compound	symmetry	system	theory	avg. NN distance rNN [Å]	shortest center-to-vertex distance in the Cu coordination polyhedron [Å]	distance from Cu to its farthest first-shell neighbor [Å]
ZnCu2GeS3Te	#8	+1.5% [001]/[010] shear strain	HSE06 hybrid DFT	2.326	2.318	2.578